Calculated properties

| Crystal | Space group | System | Theory | Remark | Result |
|---|---|---|---|---|---|
| BaHgSe2 | Pmc21 | Mn on Hg's site, site 2b at 0.5 0.14 0.51, in the growth that favours it most | r2SCAN+rVV10 with HSE06 band edges | - | defect formation energy of the +3 charge state for E_F at the valence band edge -0.14 eV; defect formation energy of the +2 charge state for E_F at the valence band edge -0.20 eV; defect formation energy of the +1 charge state for E_F at the valence band edge -0.12 eV; defect formation energy of the 0 charge state for E_F at the valence band edge 0.22 eV |
| ZnBeTe2 (zinc beryllium telluride) | No. 31 | Ho on the Zn site, in the growth that favours it most | r2SCAN+rVV10 with HSE06 band edges | - | defect formation energy of the +1 charge state for E_F at the valence band edge 1.06 eV; defect formation energy of the -1 charge state for E_F at the valence band edge 4.48 eV; defect formation energy of the -2 charge state for E_F at the valence band edge 7.07 eV |
| spinel zinc indate | - | Cl on the O site, in the growth that favours it most | r2SCAN with HSE06 band edges | further charges may be stable | defect formation energy of the 0 charge state for E_F at the valence band edge 0.92 eV |
| double perovskite strontium aluminum niobate | - | Nb vacancy, in the growth that favours it most | r2SCAN with HSE06 band edges | - | defect formation energy of the +3 charge state for E_F at the valence band edge 2.71 eV; defect formation energy of the +2 charge state for E_F at the valence band edge 4.10 eV; defect formation energy of the 0 charge state for E_F at the valence band edge 6.66 eV; defect formation energy of the -1 charge state for E_F at the valence band edge 8.16 eV; defect formation energy of the -2 charge state for E_F at the valence band edge 9.96 eV; defect formation energy of the -3 charge state for E_F at the valence band edge 11.94 eV |
| Y4N2S3 | Pnnm | N on S's site, site 2a at 0 0 0, in the growth that favours it most | r2SCAN with HSE06 band edges | - | defect formation energy of the 0 charge state for E_F at the valence band edge 2.84 eV; defect formation energy of the -1 charge state for E_F at the valence band edge 3.45 eV |
| BaZrO3 (barium zirconate) | No. 167 | antisite Ba on the Zr sublattice, in the growth that favours it most | r2SCAN with HSE06 band edges | - | defect formation energy of the +1 charge state for E_F at the valence band edge 4.43 eV; defect formation energy of the 0 charge state for E_F at the valence band edge 4.39 eV; defect formation energy of the -2 charge state for E_F at the valence band edge 7.25 eV |
| K-phase YSiO2N | No. 15 | C on the N site, site 8f at 0.04 0.05 0.87, in the growth that favours it most | r2SCAN with HSE06 band edges | By its imaginary polar vibration the perfect crystal would distort at 0 K, and these numbers are for the undistorted form | defect formation energy of the +3 charge state for E_F at the valence band edge -2.10 eV |
| Cu2MgO4 (copper magnesium oxide) | No. 88 | Sc on the Mg site, in equilibrium with the phases into which the crystal would decompose | r2SCAN with HSE06 band edges | further charges may be stable | defect formation energy of the 0 charge state for E_F at the valence band edge 0.06 eV |